At the r2SCAN ΔSCF on r2SCAN+rVV10 geometries level, a B atom (bonded to 3 Cl, and to 3 Co of the surface) of intact adsorbed BCl3 on uncovered (0001) face of cobalt (at a coverage of 1.19/nm²) (remark: not checked against measurements; at best metastable, as a reacted form is lower) shows a work-function-corrected B 1s binding energy shift vs. B with 3 bonded Cl neighbours in BCl₃ vapour (Φ of the adsorbate-free surface added) of -3.46 eV, an initial-state B 1s binding energy shift (vs. B bound to 3 Cl in gaseous BCl₃, work function of the adsorbate-free surface added) of -0.18 eV and a final-state (FS) term of the B 1s CLS (ref. B bound to 3 Cl in BCl₃ gas, adsorbate-free surface WF added) of -3.28 eV. According to PBEsol ΔSCF on r2SCAN geometries, a Bi_{B} center in c-boron monoarsenide (charge 0, atom: B with 4 As at 2.04 to 2.08 Å, 3.6 Å from the defect) (remark: such values missed their lab check, which had only other elements; one k-point can split like atoms by about 0.3 eV) has a B 1s BE shift vs. pristine crystal of 0.13 eV. At the PBEsol ΔSCF on r2SCAN+rVV10 geometries level, a B atom (in B2H6; bonded to 3 H, and to O of the surface) of reacted B2H6 (rearranged) on bare, unpassivated (111) Cu₂O (at a coverage of 0.81/nm²) (remark: not checked against measurements; another termination may be more stable; the surface is metastable, as it has a lower form; includes a rearrangement of the slab; other products may be lower; less sure, as electrons probably drifted into a level that the hole pulls down) shows a B 1s core-level shift (CLS) from the line of B with bonds to 4 H and to B in gas-phase B₂H₆ of -1.81 eV. According to HSE06 ΔSCF on r2SCAN geometries, a B_{Be} center in wurtzite beryllium monoxide (charge -3, atom: B with 1 O at 1.38 Å and 4 Be at 1.77 to 2.06 Å, part of the defect) (remark: such values missed their lab check, which had only other elements) has a B 1s XPS chemical shift vs. B on the Be site (q = +1) of -8.23 eV.